Crystal; Symmetry; System; Functional; Result; measured
ZrSnSe₄; Imm2, orthorhombic; -; r2SCAN+rVV10; "lattice thermal conductivity κa at 300 K from r2SCAN BTE calculations 5.23 W/mK; lattice thermal conductivity along the b axis at 300 K (BTE, r2SCAN) 3.11 W/mK; lattice thermal conductivity along the c axis at 300 K (BTE, r2SCAN) 0.86 W/mK; phonon mean free path at 50% cumulative lattice thermal conductivity at 300 K (BTE, r2SCAN) 29.7 nm; isotropic average of the lattice thermal conductivity tensor at 300 K without isotopic disorder (phonon Boltzmann equation, r2SCAN meta-GGA) 3.10 W/mK; proportion of heat-carrying phonon scattering due to four-phonon interactions in an r2SCAN BTE calculation at 300 K 10.9 %"; -
X2-Lu₂SiO₅; C2/c, monoclinic; -; r2SCAN; largest principal value of the r2SCAN BTE lattice thermal conductivity tensor at 300 K 3.71 W/mK; -
AgAsS; Pnma, orthorhombic; -; r2SCAN+rVV10; formation energy per atom -0.1 eV per atom; -
CdTeO₄; Pbcn, orthorhombic; -; Boltzmann equation in r2SCAN; "proportion of κL due to wave-like phonon tunnelling at 300 K (Boltzmann equation, r2SCAN) 5.00 %; κL anisotropy (max/min) at 300 K from the r²SCAN phonon BTE 1.71; 300 K lattice thermal conductivity (LTC) in the lowest-κ direction from r2SCAN Boltzmann transport calculations 3.74 W/mK; mean relative phonon linewidth at 300 K (BTE, r2SCAN) 1.70 %; average lattice thermal conductivity at 300 K (r2SCAN) 4.78 W/mK"; -
1:2 ordered perovskite Ba₃MgTa₂O₉; -; -; r2SCAN; "crystallographic density Dx 7.61 g/cm³; E_compound − E_competing phases -69 meV/atom; E_coh 6.60 eV per atom"; density = 7.637 g/cm³ (hexagonal perovskite, ceramic, X-ray density)
RuZn5; P-62m; -; r2SCAN; magnetization M 0.0 μ_B/atom; -
HfFeAl(010) surface; Cmcm, orthorhombic; -; r2SCAN; specific surface energy 2.1 J m-2; -
C₂F₆; C2/m, monoclinic; -; HSE06; theoretical lowest direct bandgap 11.46 eV; -
Y₂Ni₃Ir(01-12) surface; R-3m, rhombohedral; nonmagnetic calculation; PBEsol; work function 3.5 eV; -
Ti₅Nb₃; P4/mmm, tetragonal; -; PBEsol; bulk modulus B0 134 GPa; -
TiTa₂Mo; Immm, orthorhombic; -; r2SCAN; "shear elastic modulus 73 GPa; elastic modulus (E) 194 GPa"; -
Gd₂Co₅B₄; Fmmm, orthorhombic; -; r2SCAN; theoretical bandgap energy 0.0 eV; -